First-principles data

Q: What does MACE-MPA-0 (machine-learned potential) give for the (101) surface plane of Fe₂AgAl₃ intermetallic (P4/mmm) (t_film = 10.9 Å)?
A: The specific surface energy is 1.71 J m-2.

Task: estimate the PBEsol result for a Ge dopant on an As site (GeAs) (site 3 of 5) in Al₂InB₂As₅ (R3m) (1 out of 15).
Answer: calculated HOMO-LUMO energy gap ΔE_HL 0.000 eV

Task: estimate the MACE-MPA-0 (machine-learned potential) result for Mg6La3Zn3AsP8 (P321) (far pair) (remark: doubtful: the cell, or its vacuum, may be too small for this result).
Answer: binding energy E_b of the defect pair (negative for attraction) -0.010 eV

Task: estimate the SevenNet-l3i5 (machine-learned potential) result for the (10-10) surface plane of Hf₂Co₃Al intermetallic (P6₃/mmc) (t_film = 8.7 Å).
Answer: specific surface energy 2.13 J m-2

Q: What does r2SCAN give for the (010) surface plane of yttrium silver tin telluride (YAgSnTe₃) (P2₁/m) (t_film = 8.5 Å)?
A: The ionization energy is 5.39 eV.

Task: estimate the PET-OMat-S (machine-learned potential) result for the (101) surface plane of TaPd₅Al₄ intermetallic (P4/mmm) (t_film = 5.8 Å).
Answer: specific surface energy 1.62 J m-2

Q: What does PBEsol+DMFT give for the (010) surface of Fe3B4 (Immm) (4.4 Å film)?
A: The max. long-lived d moment (PM state) is 1.149 μB, the highest instantaneous on-site magnetic moment of the d electrons is 2.004 μB and the mass enhancement m*/m is 3.038.

Q: What does PBEsol give for the (100) surface of LaAgSb2 (P4/nmm) (4.4 Å film) (remark: doubtful)?
A: The D(E) averaged from about 0.2 eV below to about 0.2 eV above E_F is 0.505 states/eV per atom.

Task: estimate the PET-OMat-S (machine-learned potential) result for an Ir dopant on a Ti site (IrTi) in 1T-TiSe₂ (1 out of 9) (remark: doubtful: it includes the strain energy of another functional's geometry).
Answer: substitution energy 2.49 eV

Q: What does HSE12 give for magnesium mercury sulfide (MgHg₂S₃) (Cmc2₁)?
A: The calculated bandgap energy is 2.04 eV.

Q: What does r2SCAN+rVV10 give for Ta₂PtTe₅Se (Cm)?
A: The mean nearest-neighbour (NN) distance of selenium for a coordination number of 3 is 2.675 Å and the mean nearest-neighbour (NN) distance of tellurium for a coordination number of 3 is 2.773 Å.

Task: estimate the SevenNet-l3i5 (machine-learned potential) result for a F dopant on an O site (FO) (3-fold site) in fergusonite NbGdO₄ (1 out of 16).
Answer: substitution energy 0.15 eV